the reaction MoOI3* → MoOI2* + I* on Mo(110) precovered with 8.0 O per nm², 1.12 nm² cell by optB88-vdW//rev-vdW-DF2 (remark: the same calculation in rev-vdW-DF2 missed its lab check on clean surfaces' barriers; the layer rearranges into a higher form than its reference, and a lower one may exist; the barrier may be too high, as the path starts above the reactants' lowest state; the saddle has no imaginary mode on a rigid slab) → activation barrier from the adsorbed reactant 0.61 eV, reverse activation barrier from the separately adsorbed products 0.74 eV